Calculated properties

formula, space group, case, functional, direction-averaged surface stress (tensile positive) [N/m]
rhombohedral Ru4Zr3Hf(11-20) surface, "R-3m, no. 166", "Ru4Zr3Hf-terminated, with Ru4Zr3Hf beneath", r²SCAN, 3.2
cubic Ga4Sb3As(210) surface, "P-43m, no. 215", "terminated by half a layer of SbAs, with Ga beneath", r2SCAN+rVV10, 1.1